* CaC2 (space group C2/c), on the lattice of SrC2: PBEsol calculated minimum direct energy gap 2.857 eV
* hexagonal lanthanum yttrium lutetium oxide La2YLuO6 (space group P-6m2, hexagonal): PBEsol conduction-band effective mass 0.52 m0
* monoclinic Mo2TaCN2 (space group Cm, monoclinic): r2SCAN mean distance d_avg of the 6 nearest atoms from the Mo site 2.199 angstrom
* tetragonal Co-Cu compound Co3Cu (space group P4/mmm, tetragonal): LDA volume per atom 10.3 A^3/atom
* orthorhombic magnesium cadmium mercury telluride MgCd2Hg2Te5 (space group Imm2, orthorhombic): r2SCAN (remark: without LO-TO splitting) highest-frequency Γ mode without LO–TO splitting 263 1/cm
* monoclinic rubidium thallium sulfide RbTlS5 (space group Cm, monoclinic): PBEsol bulk elastic modulus 11 GPa
* rhombohedral RbBrCl2 (space group R-3m, rhombohedral): HSE06 Debye temperature ΘD from the average sound velocity 117.7 K
* rock-salt CuO: r2SCAN+D3(BJ) a-axis length 4.169 angstrom, mass per unit volume 7.292 g cm⁻³, average nearest-neighbour interatomic distance 2.084 angstrom, average bond length from Cu to its 6 closest atoms 2.084 angstrom [measured: CuO (tenorite, C2/c): density = 6.4 g/cm³]
* trigonal Ir-Cd compound Ir2Cd3 (space group P-3m1, trigonal), at the lattice parameters of Ir2In3: r2SCAN lowest q = 0 optical phonon frequency ν_opt (minus sign if imaginary) 75.75 1/cm
* triclinic AgCuTe4O10 (space group P-1, triclinic): HSE06+D3(BJ) (remark: doubtful) harmonic average of the effective mass of holes over crystal directions 1.280 m0
* Mg2Hg2S2SeTe (space group Cm): PBEsol+D3(BJ) conduction-band effective mass 0.10 m0
* trigonal ordered Mg0.75Cd0.25O (space group P3m1, trigonal): LDA calculated electronic band gap 1.15 eV
* tetragonal Nb-Mo-W compound NbMo2W (space group P4/mmm, tetragonal): LAK (remark: doubtful: it includes the strain energy of another functional's geometry) NbW3–NbMo3 mixing energy (P4/mmm endmembers as reference) -21.31 meV/atom
* tetragonal CaB2C2 (space group I4/mcm, tetragonal): PET-OMAD-S (machine-learned potential) ΔEf -0.36 eV per atom
* tetragonal gold aluminum telluride AuAlTe2 (space group I-42d, tetragonal): HSE06 calculated minimum direct energy gap 1.144 eV
* orthorhombic ordered CdSe0.6Te0.4 (space group Imm2, orthorhombic): r2SCAN (remark: doubtful: two programs disagree under PBEsol) average nearest-neighbour interatomic distance 2.692 angstrom, b lattice parameter 22.30 angstrom